First-principles data

r2SCAN gives Sc6GaAl (P4/mmm) a mean interband ε2 from 800 to 2500 nm of 35.